Computed values

Crystal; Symmetry; System; Method; Result
PdAl2; Fm-3m; +3.6% biaxial strain in the (001) plane; DFT-LDA; "DOS within ~0.2 eV of EF 0.389 states/eV per atom; mean carrier speed at the Fermi energy 10.26 10⁵ m/s; energy relative to the unstrained structure 19.82 meV per atom; direction-averaged in-plane stress σip (positive for tension) 5.377 GPa"
Ca2AuAg; #123; -; OFR2; "DOS within ~0.2 eV of EF 0.697 states/eV per atom; mean carrier speed at the Fermi energy 6.186 10⁵ m/s"
Pb5C2Ge3; #8; -; r2SCAN meta-GGA; DOS within ~0.2 eV of EF 0.131 states/eV per atom
YZrPtPd; F-43m; -; MS2; "DOS within ~0.2 eV of EF 0.805 states/eV per atom; mean carrier speed at the Fermi energy 4.459 10⁵ m/s"